Formula  Symmetry  Case  Method  Remark  Work function φ [eV]  experiment
cubic copper  Fm3̄m  (132) face, off-cut from (111), not reconstructed  r2SCAN+rVV10 on rescaled PBEsol geometries  not checked against measurements  4.5  Cu (fcc, Fm-3m): work function = 4.65 eV (polycrystal, photoelectric)